DFT-r2SCAN predicts that a neutral tellurium-on-yttrium antisite (Te_Y) (next to 3 Ge and 3 Te) in Y8GaGe3Te4 (R-3m) (32-atom supercell) has a density of states N(E) averaged over approximately E_F ± 0.4 eV of 0.366 states/eV per atom.
r2SCAN+SOC predicts that scandium on a lattice site (Sc_Sb) in rhombohedral elemental antimony (3.12% Sc-doped) has a density of states N(E) averaged over approximately E_F ± 0.4 eV of 0.193 states/eV per atom.
HISS gives Sb substituting for Ni in L12 Ni3Ge (Pm-3m) (4.17% Sb) a density of states N(E) averaged over approximately E_F ± 0.4 eV of 0.346 states/eV per atom.
r2SCAN+SOC predicts that silicon replacing aluminum (Si_Al) (next to 6 Al and 8 Ru) in Ru3AuAl4 intermetallic (Pmmm) (on 1 of 16 sublattice sites) has a density of states N(E) averaged over approximately E_F ± 0.4 eV of 0.189 states/eV per atom.
DFT (LDA) gives YSc3CNS2 (C2/m) a density of states N(E) averaged over approximately E_F ± 0.4 eV of 0.259 states/eV per atom.
PBEsol+SOC predicts that CrMn2Ni5 intermetallic (I4/mmm) (remark: doubtful) has a density of states N(E) averaged over approximately E_F ± 0.4 eV of 1.025 states/eV per atom, a largest on-site spin moment of 2.846 μB and a largest single-atom μ_orb (magnitude) of 0.016 μB.
DFT-PBEsol gives barium replacing calcium (Ba_Ca) (next to 1 Ca, 12 Pt and 3 Sr) in SrCa3Pt8 intermetallic (Cm) (on 1 of 9 sublattice sites) a density of states N(E) averaged over approximately E_F ± 0.4 eV of 0.556 states/eV per atom.
r2SCAN+rVV10 gives a neutral C interstitial in HfFe5 (F-43m) (24-atom cell) a density of states N(E) averaged over approximately E_F ± 0.4 eV of 0.472 states/eV per atom, a spin polarization P close to the Fermi level of -21.06 %, a total magnetization of the cell of 47.09 μB and a largest on-site spin moment of 3.112 μB.